formula  case  method  remark  core-level C 1s binding energy (from the vacuum level of the adsorbate-free surface, calibrated to one measured line) [eV]
bare amorphous Al2O3 substrate  C atom (in C2H5O; bonded to 3 H and C) of reacted EtOH (split into C2H5O (on Al) and H (on O)), coverage 0.90 × 10¹⁴ cm⁻²  HSE06 ΔSCF on r²SCAN+rVV10 geometries  one small patch, and a learned potential made the glass; other products may be lower  289.95